Simulation summary

crystal	symmetry	experiment	functional	remark	enthalpy of formation [eV atom⁻¹]
Cd3Sn2Se2Te3	R3m, No. 160	-	DFT-PBEsol	-	-0.34
CuAuAg4	C2/m	-	DFT-r2SCAN	-	0.02
Tl2HfBr6	C2/m, No. 12	-	DFT-HSE06	-	-1.39
Ta2NbAsP2	Amm2, No. 38	-	r2SCAN+SOC	-	-0.92
La8Se3O	Cm, No. 8	-	DFT-r2SCAN	-	-1.43
TiTe2	Fd-3m, No. 227	TiTe2 (P-3m1): formation enthalpy = -50.9 kcal/mol	DFT (LDA)	-	-0.68
CaTi2Ga4	I4/mmm, No. 139	-	DFT-HSE06	doubtful: it includes the strain energy of another functional's geometry	-0.46
BaAuPb3	I4mm, No. 107	-	MS0	-	-0.51
Ga3AlAsN3	Pm, No. 6	-	DFT-PBEsol	-	-0.37
Sr2IrH5	I4mm, No. 107	-	PET-OMAD-S (machine-learned potential)	-	-0.65
ordered In0.2Al0.8N	R-3m, No. 166	-	DFT-r2SCAN	-	-1.09
ordered AlAs0.4Sb0.6	R-3m, No. 166	-	DFT-HSE06	-	-0.09